Calculated properties

* low-density amorphous InGaZnO4 (5.53 g/cm³), O atom (bonded to 2 In and 1 Zn; to 2 In and 2 Zn without the defect; 2.99 Å from the defect) at an O vacancy (charge +2; the missing O was bonded to 1 In and 2 Ga; nearest metals In at 2.3 Å, Ga at 2.5 Å, Zn at 2.9 Å, Ga at 3.1 Å and Ga at 3.5 Å): DFT (r2SCAN) (remark: not checked against measurements; a learned potential made the glass; without the cell's charged background, about 0.2 eV higher per unit of positive charge; with the core hole its sign may differ) initial-state contribution to the O 1s binding energy shift from the average over O atoms in the defect-free film -0.58 eV, ΔEB(O 1s, initial state) with respect to the same site in the defect-free cell -0.12 eV